Simulation summary

crystal & space group & system & theory & result \\
\hline
Ga$_2$Nb$_3$ & P4/mbm & Sc atom occupying a Nb lattice site (4-fold site), 1 out of 18 & GGA-PBEsol & N(E) within ~0.4 eV of E$_F$ 0.490 states/eV per atom \\
VTi$_4$CN$_4$ & R3m & - & r²SCAN & N(E) within ~0.4 eV of E$_F$ 0.451 states/eV per atom \\
zirconium triselenide & P2$_1$/m & neutral Zr vacancy defect, periodic cell with 32 atoms & r²SCAN & N(E) within ~0.4 eV of E$_F$ 0.302 states/eV per atom \\
HfZrCN & R3m & O substituting for C, 1 in 7 & GGA-PBE & N(E) within ~0.4 eV of E$_F$ 0.246 states/eV per atom \\
SnGe & Pmma & - & r²SCAN & N(E) within ~0.4 eV of E$_F$ 0.077 states/eV per atom \\
Mo$_2$WTaS$_8$ & Pmm2 & I atom occupying a S lattice site (next to 1 Mo and 2 W), 1 out of 16 & r2SCAN+SOC & N(E) within ~0.4 eV of E$_F$ 0.247 states/eV per atom \\
CrTiC$_2$ & R-3m & neutral Ti-on-Cr antisite defect, periodic cell with 28 atoms & r²SCAN & N(E) within ~0.4 eV of E$_F$ 0.481 states/eV per atom \\
tungsten mononitride(10-10) surface & P6$_3$mc & t$_{film}$ = 9.9 Å & r²SCAN & N(E) within ~0.4 eV of E$_F$ 0.556 states/eV per atom \\
IrRuBr$_6$ & P-31m & neutral Br vacancy defect, periodic cell with 24 atoms & r2SCAN+D3(BJ) & N(E) within ~0.4 eV of E$_F$ 0.440 states/eV per atom \\
hcp ruthenium & - & neutral B in an interstitial position, periodic cell with 36 atoms & r²SCAN & N(E) within ~0.4 eV of E$_F$ 0.729 states/eV per atom \\
Ta$_4$C$_3$Si & P6$_3$/mmc & As atom occupying a Si lattice site, doped with 16.7% arsenic & GGA-PBEsol & N(E) within ~0.4 eV of E$_F$ 0.360 states/eV per atom \\
TiZrN$_2$ & C2/m & Nb atom occupying a Zr lattice site, doped with 12.5% niobium & GGA-PBEsol & N(E) within ~0.4 eV of E$_F$ 0.410 states/eV per atom \\
W$_3$TaSe$_8$ & Pmm2 & Bi atom occupying a Se lattice site (site 2 of 4), doped with 12.5% bismuth & GGA-PBEsol & N(E) within ~0.4 eV of E$_F$ 0.257 states/eV per atom \\
bct tin(100) surface & I4/mmm & t$_{film}$ = 9.9 Å & GGA-PBEsol & N(E) within ~0.4 eV of E$_F$ 0.563 states/eV per atom \\
rock-salt NbC & Fm-3m & - & LDA & N(E) within ~0.4 eV of E$_F$ 0.356 states/eV per atom \\
CoRu$_6$Mo$_3$ & P3m1 & - & r²SCAN & N(E) within ~0.4 eV of E$_F$ 0.927 states/eV per atom; spin polarization near E$_F$ -5.24 %; highest spin moment of any atom 1.902 μ_B \\